Relaxed structures from a DFT study of interstitial H near the interface of amorphous Al2O3 on bixbyite In2O3(001)

They can include metastable forms and reference structures, such as a clean host or a free molecule. Learned potentials proposed many of the starting structures, and made any amorphous part.

A periodic cell (Al88HIn96O276, charge +1), relaxed in HSE06:
461
Lattice="10.1571 10.1571 0 -10.1571 10.1571 0 0 0 26.5713" pbc="T T T"
O -0.607 3.192 0.01
O -8.59 11.277 0.025
O -3.768 3.941 0.216
O 1.938 4.515 0.2
O -3.632 14.127 0.207
O 2.003 14.62 0.207
O 3.851 9.453 0.347
O -6.289 9.462 0.366
In 2.64 7.751 0.931
In 0.163 15.161 0.934
In -7.473 7.765 0.951
In -2.314 2.668 1.143
In 0.088 4.931 1.052
In -2.55 7.747 1.147
In 7.567 7.751 1.133
In 0.213 9.83 1.075
In -2.259 12.754 1.072
In 0.196 19.967 1.095
In 2.699 2.807 1.208
In 5.232 5.406 1.153
In 2.691 12.92 1.233
In -4.812 5.417 1.283
In -4.888 10.709 1.269
In 5.261 10.711 1.251
H -2.236 15.144 1.831
O -0.872 1.213 2.116
O 1.169 6.421 2.138
O -3.845 9.085 2.138
O 6.283 9.072 2.14
O -0.841 11.442 2.13
O 1.208 16.57 2.12
O -5.988 14.186 2.245
O 4.143 14.188 2.248
O -6.151 6.778 2.337
O 3.977 6.779 2.294
O -1.579 14.568 2.262
O -8.453 9.141 2.423
O 1.701 9.159 2.416
O -1.428 4.122 2.481
O -3.363 6.337 2.527
O -1.087 8.688 2.471
O -3.406 16.433 2.487
O -1.107 18.784 2.473
O -6.5 11.494 2.551
O 3.629 11.488 2.552
O -3.641 11.885 2.62
O 6.466 11.859 2.642
O 1.26 13.797 2.628
O 1.354 3.623 2.656
In 2.628 5.228 3.317
In -2.349 10.266 3.347
In 7.808 10.264 3.34
In 2.629 15.382 3.315
In 5.493 7.738 3.649
In 0.474 17.9 3.643
In -0.19 2.665 3.679
In 0.471 7.746 3.653
In -4.644 7.751 3.676
In -0.096 12.729 3.748
In -5.255 12.833 3.758
In 4.899 12.827 3.77
In -7.502 10.307 3.992
In 2.681 10.27 4.001
In -2.366 5.215 4.062
In -2.424 15.424 4.157
O 1.343 1.697 4.831
O -1.059 6.804 4.805
O -6.16 8.72 4.756
O 4 8.697 4.756
O -3.716 13.827 4.824
O 6.428 13.834 4.826
O -1.066 16.959 4.813
O 3.652 4.129 4.912
O 1.721 6.345 4.878
O -3.377 9.181 4.862
O 6.777 9.165 4.852
O -1.389 11.397 4.881
O 8.735 11.422 4.872
O 1.393 11.814 4.868
O 3.633 14.276 4.913
O 1.71 16.506 4.865
O -0.949 14.169 5.138
O -3.842 6.43 5.234
O 6.284 6.445 5.246
O -8.915 9.102 5.204
O 1.252 9.09 5.213
O -0.957 4.027 5.258
O -6.061 11.488 5.276
O 4.107 11.471 5.278
In 0.15 0.494 6.225
In -2.387 2.692 6.233
In 2.679 2.696 6.232
In 0.151 5.576 6.23
In -7.494 7.776 6.214
In -2.411 7.766 6.221
In 2.669 7.758 6.226
In 7.751 7.793 6.229
In -4.94 9.96 6.215
In 5.232 9.954 6.218
In -2.382 12.83 6.224
In 5.214 15.053 6.242
In 0.157 15.729 6.214
In 0.173 10.614 6.264
In 2.709 12.842 6.259
In -4.961 15.041 6.258
O 1.27 4.044 7.212
O -6.071 6.435 7.19
O 4.091 6.429 7.208
O -0.982 9.106 7.187
O -3.814 11.51 7.175
O 6.338 11.514 7.185
O 1.252 14.191 7.187
O -0.976 19.275 7.179
O -6.522 9.199 7.543
O 3.64 9.195 7.542
O -3.349 14.273 7.537
O -1.427 16.501 7.533
O -1.04 1.728 7.639
O -3.365 4.123 7.558
O -1.427 6.354 7.556
O 1.33 6.806 7.648
O -3.756 8.748 7.621
O 6.407 8.753 7.63
O -8.444 11.435 7.584
O 1.72 11.43 7.598
O -1.035 11.88 7.627
O 1.328 16.964 7.634
O -6.133 13.813 7.679
O 4.024 13.823 7.68
In 2.677 5.239 8.448
In -2.409 10.315 8.408
In 7.755 10.331 8.411
In 2.676 15.404 8.434
In 0.496 2.702 8.771
In -5.301 7.791 8.754
In -0.208 7.775 8.774
In 4.859 7.792 8.76
In -4.583 12.856 8.778
In 0.495 12.858 8.771
In 5.578 12.865 8.786
In -0.205 17.941 8.761
In -2.389 5.246 9.098
In -7.481 10.325 9.11
In 2.684 10.317 9.12
In -2.39 15.402 9.088
O -3.744 6.827 9.835
O 6.417 6.824 9.829
O -1.037 3.671 9.878
O 1.33 8.757 9.887
O -1.433 9.211 9.932
O 8.728 9.214 9.925
O -3.365 11.445 9.931
O 6.798 11.453 9.94
O -6.14 11.89 9.935
O 4.019 11.891 9.929
O -1.045 13.823 9.863
O 1.328 18.918 9.885
O 1.708 4.127 9.99
O 3.634 6.387 9.966
O 1.704 14.286 9.969
O 3.631 16.548 9.958
O -3.784 4.073 10.305
O -0.964 6.433 10.334
O -6.073 9.157 10.312
O 4.089 9.155 10.318
O -3.792 14.226 10.29
O -0.965 16.593 10.312
O 1.256 1.367 10.354
O 1.255 11.522 10.354
In -2.365 2.726 11.289
In 0.147 4.887 11.316
In -4.906 5.618 11.283
In 5.252 5.611 11.282
In -7.475 7.83 11.302
In -2.434 7.793 11.281
In 2.684 7.824 11.308
In 7.727 7.803 11.271
In 0.119 10 11.302
In -4.965 10.692 11.325
In 5.199 10.701 11.326
In 2.681 12.848 11.343
In -2.376 12.875 11.278
In 0.137 15.045 11.298
In 0.12 20.165 11.302
In 2.682 2.689 11.354
O -3.868 9.144 12.22
O 6.297 9.155 12.22
O -6.019 14.203 12.177
O 4.13 14.211 12.162
O 1.234 16.596 12.342
O -0.974 1.385 12.38
O 1.243 6.434 12.359
O -0.984 11.533 12.368
O -3.356 6.371 12.608
O -1.061 8.773 12.632
O 1.681 9.199 12.649
O -3.739 11.97 12.624
O 6.421 11.989 12.624
O -1.406 14.285 12.626
O -3.352 16.535 12.592
O -1.061 18.94 12.623
O -1.388 4.131 12.657
O -6.13 6.885 12.681
O 4.036 6.883 12.683
O -8.474 9.204 12.659
O 1.353 13.818 12.736
O 1.372 3.662 12.766
O 3.627 11.481 12.836
O -6.539 11.477 12.851
In 2.753 5.279 13.402
In -2.482 10.292 13.42
In 7.679 10.307 13.425
In 2.729 15.44 13.382
In 0.391 7.754 13.794
In 4.925 12.92 13.842
In 0.397 17.924 13.786
In -0.155 2.745 13.934
In -4.648 7.758 13.931
In 5.528 7.757 13.92
In -5.23 12.894 13.853
In -0.167 12.894 13.906
In -2.28 15.477 14.143
In -2.271 5.324 14.164
In -7.603 10.235 14.29
In 2.565 10.231 14.265
O 3.905 4.304 14.834
O 3.817 14.418 14.806
O -1.228 17.151 14.849
O -1.232 6.99 14.882
O -3.177 8.965 14.864
O 6.993 8.969 14.864
O -6 9.071 14.99
O 4.183 9.081 14.971
O 1.067 1.431 15.1
O -3.421 3.608 15.088
O 1.06 11.573 15.063
O -3.437 13.722 15.064
O 6.136 6.157 15.243
O -1.482 11.285 15.19
O 8.684 11.298 15.2
O -4.368 11.409 15.211
O 5.819 11.451 15.179
O -4.035 6.171 15.261
O 2.156 6.282 15.253
O -0.815 14.33 15.315
O 2.138 16.45 15.253
O -0.782 4.171 15.372
O 1.119 8.912 15.415
O 1.097 19.074 15.436
Al -2.908 12.157 15.782
Al 7.272 12.193 15.789
Al -2.174 8.078 15.941
Al 8.014 8.079 15.926
Al 4.795 10.344 16.046
Al -0.013 0.189 16.101
Al -5.397 10.313 16.098
Al -0.014 10.335 16.076
O 3.346 11.34 16.243
Al -4.163 14.882 16.213
Al -4.119 4.763 16.263
Al 3.105 4.963 16.302
O -6.823 11.339 16.291
Al 3.049 15.093 16.28
O 1.591 14.033 16.409
O 1.657 3.897 16.453
Al 1.734 7.327 16.657
Al 1.913 12.255 16.709
Al 0.04 14.934 16.713
Al 1.656 17.453 16.674
Al 1.919 2.11 16.766
Al 0.103 4.782 16.755
O -1.015 9.057 16.897
O -1.024 19.227 16.916
O 4.636 14.27 17.12
O 0.195 6.514 17.222
O -5.519 14.247 17.161
O 0.092 16.664 17.2
O 7.063 7.622 17.338
O -2.68 4.904 17.405
O -3.109 7.629 17.362
O -2.718 15.024 17.36
O 0.632 1.086 17.55
O 5.659 9.983 17.511
O 0.63 11.245 17.514
O 3.045 6.237 17.6
O -4.609 9.909 17.596
O -2.858 12.215 17.551
O 7.34 12.265 17.557
O 2.833 16.271 17.646
O 1.47 8.562 17.972
O 1.437 18.645 18.032
Al -0.274 8.142 18.321
O -0.409 14.098 18.306
Al -0.331 18.28 18.348
Al -2.125 3.511 18.428
O -0.351 3.975 18.38
Al -2.579 6.35 18.401
Al -2.178 13.64 18.397
Al -2.679 16.456 18.376
O 2.429 2.805 18.536
Al 5.894 8.425 18.465
O 2.448 12.942 18.456
Al -4.32 8.314 18.58
Al -6.008 13.391 18.611
Al 4.168 13.363 18.551
Al -3.661 10.987 18.712
Al 6.541 11.025 18.709
O 4.208 8.217 18.93
O -6.026 7.984 18.985
O 5.967 6.501 19.231
Al 3.81 6.42 19.298
Al 2.604 8.762 19.283
Al -9.406 10.853 19.286
Al 0.748 10.874 19.254
Al 1.087 13.749 19.335
O -3.944 6.611 19.42
O -1.254 6.973 19.428
Al -7.573 8.701 19.351
O -5.147 11.995 19.404
O 5.004 11.968 19.361
Al 3.345 16.366 19.399
O -1.375 17.105 19.427
Al 1.106 3.582 19.485
O -3.346 9.427 19.589
O 6.844 9.424 19.562
O -0.414 9.535 19.591
O -0.423 19.677 19.615
O -3.214 3.916 19.729
O 4.205 4.593 19.717
O -3.252 14.078 19.704
O 4.291 14.718 19.661
O -7.705 10.407 19.768
O 2.438 10.441 19.772
O -2.442 11.619 20.04
O 7.707 11.604 20.045
O 2.217 7.268 20.113
O 0.284 2.166 20.209
O 0.289 12.357 20.151
O 1.878 15.025 20.259
O 2.104 17.471 20.31
O 1.825 4.728 20.636
Al -4.22 5.306 20.589
Al -1.927 9.844 20.638
Al -4.246 15.455 20.609
Al 8.238 9.857 20.656
Al -6.241 11.163 20.788
Al 3.946 11.183 20.76
Al -3.703 12.725 20.903
Al 6.528 12.734 20.932
O -5.885 6.24 21.225
O 4.396 6.371 21.191
Al -1.646 6.81 21.221
Al -1.601 16.954 21.243
Al 1.567 6.329 21.438
Al 3.698 14.399 21.429
Al 3.615 4.224 21.496
Al -0.93 12.424 21.527
O -7.077 12.592 21.528
O 3.106 12.634 21.513
Al -0.826 2.277 21.648
Al 1.658 16.313 21.639
O -2.867 5.69 21.735
O -4.633 11.377 21.74
O 5.549 11.396 21.733
O -2.873 15.864 21.69
O -2.289 8.39 21.781
O 7.889 8.387 21.788
O -6.421 9.478 21.786
O 3.743 9.512 21.771
O -4.728 14.103 21.784
O 5.463 14.098 21.795
O -0.138 6.179 21.95
O -0.991 10.695 21.997
O 9.17 10.696 22.043
O -0.116 16.276 21.985
O -2.35 2.975 22.113
O -2.427 13.111 22.095
Al -6.18 7.703 22.196
Al 4.01 7.746 22.206
O 0.126 13.54 22.479
O 0.231 3.398 22.579
O 2.372 7.315 22.743
O 2.486 14.818 22.704
Al 1.805 13.003 22.782
Al 1.907 2.801 22.937
O 1.482 11.128 22.929
O 2.393 17.491 22.874
O -8.665 11.087 22.966
Al -3.201 4.255 23.086
O 2.818 4.456 23.092
Al -3.259 14.381 23.078
Al -7.222 10.118 23.22
Al 2.94 10.185 23.184
Al -3.238 8.313 23.324
Al 6.943 8.318 23.332
Al 0.004 0.058 23.42
Al -0.176 4.994 23.362
Al 0 10.234 23.377
Al -0.215 15.103 23.375
O -4.943 7.725 23.485
O 5.226 7.766 23.51
Al -4.451 11.355 23.482
Al 5.733 11.356 23.479
O 0.125 8.573 23.936
O -3.275 10.031 23.967
O 6.897 10.031 23.985
O 0.12 18.712 23.967
O -1.699 4.733 24.141
O -6.063 11.065 24.138
O 4.11 11.088 24.125
O -1.746 14.843 24.139
O -4.005 5.402 24.179
O -4.017 12.895 24.183
O 6.186 12.886 24.181
O -4.054 15.552 24.159
O -2.208 7.449 24.439
O -2.203 17.556 24.42
O 0.904 5.863 24.495
Al 1.767 7.656 24.47
O 2.522 9.315 24.603
O 1.648 13.269 24.568
O 0.854 15.985 24.556
Al 1.763 17.839 24.558
O 1.684 3.014 24.707
O -7.656 9.328 24.683
O -0.674 1.022 24.807
O -0.678 11.203 24.763
Al -5.32 6.336 24.896
Al 4.857 6.394 24.896
Al 2.415 4.787 25.039
Al 2.345 14.975 25.072
Al -2.637 5.868 25.218
O 4.12 14.717 25.234
Al -2.663 15.987 25.215
O 3.158 6.801 25.357
Al -0.687 7.808 25.394
Al -2.238 10.486 25.352
Al 7.911 10.497 25.392
Al -0.709 17.944 25.399
O 3.147 16.949 25.459
Al 0.445 2.201 25.633
O 4.216 4.628 25.599
Al 0.472 12.382 25.552
Al 5.255 13.4 25.583
Al 3.223 10.597 25.733
Al -4.839 13.394 25.65
Al -6.943 10.617 25.769
O -4.122 6.704 26.301
O 6.064 6.743 26.283
O 0.896 8.078 26.31
O 8.603 9.135 26.326
O -1.521 9.169 26.327
O 0.876 18.194 26.334
O 4.193 12.136 26.435
O -1.354 6.366 26.522
O -3.231 11.29 26.499
O 1.574 11.294 26.518
O 6.928 11.294 26.546
O -5.934 12.136 26.456
O -1.366 16.493 26.521
O -0.544 13.36 26.564

A periodic cell (Al88HIn96O276, charge -1), relaxed in HSE06:
461
Lattice="10.1571 10.1571 0 -10.1571 10.1571 0 0 0 26.5713" pbc="T T T"
O -0.564 13.359 0.025
O -3.765 3.954 0.206
O -3.73 14.15 0.172
O 1.944 4.479 0.25
O 1.948 14.559 0.312
O -6.293 9.49 0.365
O 3.856 9.485 0.36
In 2.672 7.767 0.936
In -7.479 7.789 0.969
In -2.289 2.688 1.123
In 0.08 4.953 1.07
In -2.32 12.858 1.122
In 0.107 15.091 1.149
In 0.217 20 1.075
In 2.705 2.787 1.246
In -2.5 7.787 1.176
In 7.62 7.755 1.152
In 0.299 10.002 1.179
In 5.302 10.73 1.237
In -4.801 5.417 1.301
In 5.354 5.441 1.276
In -4.879 10.731 1.26
In 2.593 12.828 1.397
O -0.824 1.245 2.101
O 1.176 6.401 2.148
O -3.842 9.095 2.142
O 6.323 9.095 2.126
O -1.003 11.43 2.122
O 1.223 16.648 2.114
H 1.391 11.567 2.188
O -5.975 14.208 2.241
O 4.003 6.792 2.329
O 4.158 14.183 2.267
O -6.129 6.803 2.352
O 1.754 9.081 2.434
O -8.441 9.194 2.428
O -1.411 4.138 2.481
O -3.344 6.354 2.534
O -1.052 8.713 2.497
O -1.454 14.302 2.482
O -3.368 16.512 2.534
O -1.078 18.829 2.476
O 3.826 11.446 2.623
O -6.515 11.505 2.56
O -3.716 11.894 2.645
O 6.555 11.902 2.629
O 1.375 3.622 2.687
O 1.302 13.981 2.802
In 2.643 5.247 3.314
In -2.366 10.3 3.349
In 7.832 10.289 3.325
In 2.687 15.447 3.346
In 0.486 7.756 3.646
In 0.487 17.93 3.649
In -0.179 2.677 3.683
In -4.63 7.771 3.678
In 5.512 7.783 3.664
In -0.169 12.816 3.67
In -5.262 12.85 3.773
In 4.954 12.843 3.781
In -7.499 10.325 4.006
In 2.646 10.341 3.965
In -2.351 5.233 4.063
In -2.368 15.386 4.067
O -3.695 3.696 4.84
O -1.047 6.816 4.813
O -6.149 8.737 4.769
O 4.008 8.744 4.766
O -3.727 13.846 4.84
O -1.046 16.975 4.803
O 1.346 1.715 4.853
O 3.648 4.148 4.919
O 1.732 6.365 4.886
O -3.374 9.197 4.871
O 6.792 9.202 4.854
O -1.408 11.435 4.888
O 8.751 11.437 4.875
O 1.354 11.881 4.872
O 3.683 14.32 4.942
O 1.733 16.55 4.892
O -3.829 6.448 5.244
O 6.318 6.45 5.236
O -8.905 9.127 5.219
O 1.254 9.129 5.208
O -0.942 4.042 5.264
O -6.066 11.501 5.293
O 4.1 11.519 5.317
O -0.963 14.199 5.267
In 0.153 0.507 6.229
In -2.371 2.704 6.235
In 2.682 2.717 6.236
In 0.162 5.598 6.225
In -7.486 7.795 6.226
In -2.399 7.789 6.217
In 2.672 7.797 6.208
In 7.754 7.79 6.204
In -4.932 9.977 6.217
In 5.223 9.98 6.205
In 0.161 10.665 6.231
In -2.377 12.864 6.231
In 2.696 12.879 6.24
In -4.939 15.069 6.24
In 0.159 15.747 6.214
In 5.227 15.073 6.255
O 1.268 4.061 7.218
O 4.093 6.448 7.2
O -6.058 6.456 7.21
O -0.973 9.13 7.183
O -3.816 11.527 7.187
O 6.349 11.527 7.189
O 1.271 14.222 7.216
O -0.978 19.288 7.179
O -1.037 1.736 7.648
O -3.354 4.131 7.566
O -1.422 6.371 7.561
O 1.337 6.83 7.647
O -3.748 8.764 7.631
O 6.406 8.763 7.62
O -6.515 9.217 7.555
O 3.641 9.21 7.554
O -8.441 11.451 7.597
O 1.717 11.454 7.607
O -3.364 14.29 7.563
O -1.425 16.53 7.553
O -1.041 11.893 7.652
O -6.133 13.834 7.681
O 4.03 13.842 7.7
O 1.334 16.983 7.651
In 2.681 5.257 8.434
In -2.401 10.335 8.402
In 7.751 10.331 8.4
In 2.68 15.414 8.439
In 4.86 7.804 8.746
In 0.5 2.713 8.768
In -5.294 7.805 8.755
In -0.207 7.794 8.76
In -4.585 12.871 8.774
In 0.5 12.871 8.766
In 5.575 12.868 8.778
In -0.211 17.95 8.756
In -2.386 5.255 9.095
In -7.482 10.332 9.113
In 2.678 10.331 9.111
In -2.388 15.413 9.087
O -3.745 6.831 9.837
O 6.411 6.833 9.833
O -1.04 3.672 9.874
O 1.326 8.767 9.893
O -1.435 9.221 9.933
O 8.722 9.22 9.93
O -3.367 11.452 9.94
O 6.793 11.45 9.943
O -6.14 11.897 9.934
O 4.02 11.894 9.938
O -1.042 13.832 9.87
O 1.324 18.925 9.891
O 1.711 4.138 9.986
O 3.633 6.396 9.963
O 1.709 14.295 9.988
O 3.633 16.554 9.968
O -3.785 4.074 10.306
O -0.965 6.443 10.332
O -6.075 9.162 10.321
O 4.085 9.161 10.32
O -3.789 14.233 10.302
O -0.968 16.601 10.327
O 1.252 1.372 10.362
O 1.253 11.529 10.367
In -2.377 2.72 11.281
In 2.68 2.693 11.344
In 0.138 4.887 11.302
In -4.912 5.614 11.276
In 5.245 5.616 11.273
In -7.477 7.83 11.301
In -2.434 7.801 11.273
In 2.682 7.83 11.3
In 7.722 7.801 11.27
In 0.117 10.006 11.301
In -4.962 10.7 11.322
In 5.195 10.698 11.325
In 2.68 12.849 11.345
In -2.378 12.88 11.277
In 0.136 15.046 11.298
In 0.116 20.162 11.3
O -3.869 9.148 12.222
O 6.29 9.148 12.225
O -6.023 14.205 12.166
O 4.134 14.203 12.168
O 1.234 6.434 12.348
O 1.233 16.592 12.345
O -0.986 1.376 12.378
O -0.989 11.534 12.374
O -1.406 4.126 12.636
O -3.361 6.376 12.599
O -1.065 8.78 12.63
O -3.741 11.977 12.632
O 6.418 11.976 12.636
O -1.408 14.285 12.63
O -3.361 16.534 12.596
O -1.065 18.936 12.629
O 1.353 3.656 12.748
O -6.132 6.879 12.682
O 4.026 6.88 12.68
O -8.482 9.195 12.659
O 1.677 9.194 12.658
O 1.353 13.815 12.747
O -6.539 11.47 12.842
O 3.621 11.47 12.845
In 2.736 5.277 13.381
In -2.487 10.291 13.426
In 7.672 10.291 13.43
In 2.733 15.432 13.38
In 0.386 7.753 13.785
In 0.386 17.909 13.786
In -0.166 2.731 13.911
In -4.639 7.746 13.922
In 5.519 7.747 13.922
In -5.242 12.891 13.854
In -0.167 12.888 13.905
In 4.916 12.89 13.858
In -2.292 5.311 14.144
In -2.293 15.47 14.14
In -7.595 10.218 14.278
In 2.564 10.216 14.277
O 3.815 4.243 14.807
O 3.815 14.402 14.808
O -1.245 6.983 14.851
O -3.175 8.953 14.871
O 6.984 8.954 14.875
O -1.245 17.142 14.851
O -5.991 9.048 14.976
O 4.169 9.047 14.978
O 1.052 1.402 15.07
O -3.446 3.569 15.089
O 1.052 11.56 15.063
O -3.448 13.726 15.083
O -4.045 6.141 15.245
O 6.111 6.142 15.242
O 2.141 6.272 15.247
O -1.488 11.278 15.196
O 8.671 11.278 15.202
O -4.364 11.399 15.203
O 5.796 11.401 15.209
O 2.131 16.43 15.242
O -0.822 4.158 15.324
O -0.824 14.318 15.315
O 1.101 8.895 15.427
O 1.101 19.051 15.432
Al -2.912 12.155 15.783
Al 7.248 12.156 15.791
Al -2.161 8.063 15.941
Al 7.999 8.063 15.945
Al -0.021 0.165 16.086
Al -5.381 10.286 16.083
Al -0.021 10.321 16.079
Al 4.778 10.286 16.084
O -6.824 11.305 16.244
O 3.334 11.305 16.24
Al -4.135 4.739 16.255
Al 3.048 4.917 16.28
Al -4.136 14.895 16.25
Al 3.044 15.076 16.277
O 1.593 3.854 16.409
O 1.589 14.013 16.405
Al 1.913 2.076 16.718
Al 0.047 4.759 16.713
Al 1.665 7.28 16.666
Al 1.912 12.234 16.711
Al 0.042 14.92 16.704
Al 1.659 17.44 16.663
O -1.019 9.05 16.908
O -1.019 19.209 16.915
O -5.532 14.245 17.116
O 4.624 14.248 17.12
O 0.102 6.49 17.184
O 0.096 16.649 17.182
O -2.703 4.871 17.397
O -3.093 7.597 17.356
O 7.069 7.598 17.36
O -2.706 15.03 17.39
O 0.636 1.061 17.524
O 0.636 11.217 17.514
O -2.865 12.211 17.55
O 2.845 6.107 17.634
O -4.588 9.888 17.58
O 5.574 9.889 17.582
O 7.298 12.212 17.559
O 2.839 16.267 17.627
O 1.461 8.483 18.016
O 1.458 18.635 18.026
O -0.402 3.923 18.305
O -0.41 14.079 18.29
Al -2.167 3.468 18.414
Al -2.563 6.318 18.401
Al -0.296 8.133 18.351
O 2.447 12.92 18.448
Al -2.172 13.623 18.404
Al -2.563 16.471 18.405
Al -0.299 18.289 18.358
O 2.448 2.764 18.456
Al -4.307 8.285 18.577
Al 5.855 8.288 18.578
Al 4.164 13.348 18.557
Al -5.991 13.351 18.557
Al -3.654 10.965 18.714
Al 6.504 10.966 18.721
O -6.018 7.976 18.963
O 4.141 7.984 18.965
Al 1.091 3.578 19.34
Al -7.551 8.703 19.347
Al 2.599 8.701 19.346
Al -9.396 10.853 19.267
Al 0.761 10.854 19.256
Al 1.086 13.744 19.32
Al 3.348 6.206 19.395
O -3.939 6.59 19.402
O 6.213 6.59 19.399
O -1.252 6.951 19.444
O -5.152 11.962 19.373
O 5.002 11.957 19.371
Al 3.312 16.342 19.395
O -1.251 17.104 19.451
O -3.34 9.403 19.591
O 6.818 9.405 19.596
O -0.419 9.533 19.588
O -0.42 19.69 19.599
O -3.223 3.901 19.729
O 4.283 4.556 19.653
O -3.227 14.06 19.718
O 4.279 14.705 19.661
O -7.698 10.411 19.756
O 2.456 10.41 19.754
O -2.444 11.599 20.034
O 7.714 11.598 20.049
O 0.299 12.345 20.135
O 0.298 2.184 20.157
O 1.871 4.878 20.223
O 1.851 15.076 20.165
O 2.111 7.315 20.296
O 2.123 17.493 20.322
Al -4.209 5.32 20.604
Al -1.917 9.826 20.648
Al -4.212 15.472 20.6
Al 8.239 9.827 20.658
Al -6.224 11.163 20.774
Al 3.936 11.165 20.77
Al -3.671 12.723 20.915
Al 6.498 12.726 20.93
O -5.861 6.252 21.212
O 4.291 6.26 21.205
Al -1.588 6.782 21.254
Al -1.577 16.932 21.263
Al 3.7 4.229 21.411
Al 3.718 14.387 21.42
Al -0.902 12.418 21.53
O -7.056 12.626 21.498
O 3.103 12.631 21.496
Al -0.896 2.259 21.56
Al 1.667 6.149 21.632
Al 1.671 16.313 21.634
O -2.841 5.675 21.734
O -4.624 11.383 21.732
O 5.534 11.391 21.737
O -2.837 15.825 21.728
O -2.259 8.371 21.793
O 7.904 8.366 21.794
O -6.415 9.495 21.774
O 3.74 9.499 21.767
O -4.704 14.101 21.784
O 5.462 14.103 21.796
O -0.101 6.111 21.99
O -0.967 10.689 21.984
O 9.184 10.686 22.011
O -0.09 16.275 22.013
O -2.398 2.938 22.13
O -2.401 13.093 22.103
Al -6.164 7.71 22.195
Al 3.985 7.714 22.198
O 0.139 13.551 22.445
O 0.146 3.384 22.491
O 2.466 14.829 22.605
O 2.493 4.658 22.657
Al 1.827 2.855 22.803
Al 1.812 13.027 22.783
O 2.401 7.324 22.852
O -8.653 11.125 22.941
O 2.418 17.491 22.879
O 1.497 11.146 22.959
Al -3.215 4.239 23.113
Al -3.195 14.39 23.09
Al -7.208 10.153 23.207
Al 2.944 10.169 23.195
Al -3.215 8.316 23.343
Al 6.944 8.307 23.338
Al 0.017 0.081 23.403
Al -0.187 4.954 23.396
Al -0.004 10.263 23.4
Al -0.151 15.098 23.412
O -4.93 7.744 23.484
O 5.235 7.727 23.472
Al -4.421 11.356 23.479
Al 5.727 11.369 23.487
O 0.131 8.612 23.963
O -3.258 10.036 23.981
O 6.9 10.037 23.974
O 0.13 18.738 23.96
O -6.042 11.088 24.125
O 4.101 11.114 24.117
O -1.716 4.712 24.17
O -4.014 5.42 24.178
O -3.985 12.895 24.168
O 6.146 12.907 24.195
O -1.692 14.847 24.164
O -4 15.55 24.172
O -2.193 17.569 24.436
O 0.888 5.849 24.536
O -2.19 7.449 24.458
Al 1.775 7.691 24.543
O 1.653 3.146 24.581
O 2.585 9.296 24.615
O 1.581 13.383 24.55
O 0.889 16.042 24.581
Al 1.776 17.857 24.557
O -7.636 9.349 24.659
O -0.726 11.268 24.723
O -0.662 1.063 24.775
Al -5.327 6.339 24.919
Al 4.846 6.333 24.892
Al 2.337 4.86 25.148
Al -2.646 5.878 25.241
Al 2.308 15.008 25.229
Al -2.636 15.993 25.242
O 4.115 4.564 25.262
O 4.088 14.739 25.257
O 3.157 6.779 25.449
Al -0.678 7.856 25.43
Al -2.236 10.528 25.387
Al 7.931 10.514 25.372
Al -0.691 17.958 25.407
Al 0.442 12.426 25.534
O 3.145 16.972 25.51
Al 0.472 2.262 25.575
Al -4.893 13.412 25.583
Al 5.211 13.401 25.617
Al 3.214 10.619 25.737
Al -6.928 10.638 25.756
O -4.127 6.704 26.309
O 6.036 6.714 26.29
O 0.925 8.05 26.297
O -1.5 9.212 26.349
O 8.621 9.165 26.318
O 1.548 11.25 26.322
O 0.889 18.266 26.331
O -5.953 12.163 26.439
O -1.356 6.381 26.547
O -8.569 11.334 26.526
O -3.248 11.335 26.515
O 6.947 11.325 26.515
O 4.159 12.153 26.471
O -1.353 16.519 26.542
O -0.582 3.226 26.555
